Q: What does PET-OMAD-S (machine-learned potential) give for Ca3Cd4In2 (C2/m)?
A: The formation energy is -0.42 eV/atom.

Task: estimate the HSE06 result for beryllium cadmium mercury telluride (Be6CdHgTe8) (#216).
Answer: theoretical band gap 1.90 eV

Q: What does MACE-MPA-0 (machine-learned potential) give for intermetallic HfPdAuAl (#216)?
A: The volume is 17.3 Å³/atom.

Q: What does PBEsol give for corundum-type vanadium sesquioxide ([0001]–[11-20] shear strain: +1.12%)?
A: The net magnetic moment is 0.44 μB/atom.